Computed values

r2SCAN+rVV10 run on titanium molybdenum sulfide (TiMoS4) [Pm] (remark: doubtful: it includes the strain energy of another functional's geometry) finished: formation energy from the elements = -1.1 eV atom⁻¹
r²SCAN run on Ge2S2TeSe, nanosheet, both in-plane lattice constants changed by -1.6% finished: N(E) within ~0.2 eV of E_F = 0.292 states/eV per atom
r²SCAN run on ordered CdS0.5Se0.5 [P-4m2], +3% isotropic strain within the (001) plane finished: computed E_gap = 1.1 eV
PBEsol run on Sr2NCl [R-3m], +1% isotropic strain within the (0001) plane finished: strain perpendicular to the (0001) plane = -0.641 %
HSE06@PBE run on Hf3ZrO8 [P-42m] finished: computed E_gap = 6.4 eV
MACE-MPA-0 (machine-learned potential) run on AgCd2OH3 [P4/mmm] finished: volume per atom = 13 A^3/atom
SevenNet-0 (machine-learned potential) run on Ag4HfSe2S2 [P-42_1m] finished: formation energy from the elements = -0.5 eV atom⁻¹
PBEsol run on LiInSe2 [P-4m2] (remark: without LO-TO splitting) finished: highest Γ-point phonon frequency = 357 cm⁻¹